{"formula": "rhombohedral Ge2MnSe4", "sg": "R-3m", "xc": "HSE06", "N(E) within ~0.2 eV of E_F [states/eV per atom]": 0.269, "spin polarisation near the Fermi level [%]": 31.53, "max. atomic spin moment m_s [μB]": 4.221}
{"formula": "TiIrCo4", "sg": "F-43m", "xc": "PBEsol", "N(E) within ~0.2 eV of E_F [states/eV per atom]": 1.228, "spin polarisation near the Fermi level [%]": -58.63, "G_H [GPa]": 106.2, "Hill-averaged Young's modulus [GPa]": 278.2, "single-crystal elastic constant C11 [GPa]": 373.7, "single-crystal elastic constant C12 [GPa]": 179.9}
{"formula": "NiAs-type aluminium arsenide", "sg": "P6_3/mmc", "xc": "LDA", "N(E) within ~0.2 eV of E_F [states/eV per atom]": 0.210, "mean magnitude of the group velocity on the Fermi surface [10⁵ m/s]": 6.417}
{"formula": "hexagonal Ti2Se", "sg": "P6_3/mmc", "case": "-3.6% (0001) biaxial strain", "xc": "LAK", "N(E) within ~0.2 eV of E_F [states/eV per atom]": 0.514, "E_strain [meV per atom]": 28.08, "average in-plane stress (σ_xx + σ_yy)/2 (tensile > 0) [GPa]": -7.907}
{"formula": "hexagonal Ni2Ge (dinickel germanide)", "sg": "P6_3/mmc", "case": "-1% (11-20) biaxial strain", "xc": "vdW-DF3-opt1", "N(E) within ~0.2 eV of E_F [states/eV per atom]": 0.597}
{"formula": "tetragonal Ta5Fe", "sg": "P4/mmm", "case": "+1.2% (100) biaxial strain", "xc": "mBEEF", "N(E) within ~0.2 eV of E_F [states/eV per atom]": 0.908, "spin polarisation near the Fermi level [%]": 6.75, "max. atomic spin moment m_s [μB]": 1.653}
{"formula": "rhombohedral In2Al3N4Sb", "sg": "R3m", "xc": "PBEsol", "N(E) within ~0.2 eV of E_F [states/eV per atom]": 0.112}
{"formula": "cubic MgScCuSn", "sg": "F-43m", "case": "at the lattice parameters of MgScPdSn", "xc": "AM05", "remark": "doubtful", "N(E) within ~0.2 eV of E_F [states/eV per atom]": 0.380, "mean magnitude of the group velocity on the Fermi surface [10⁵ m/s]": 4.474}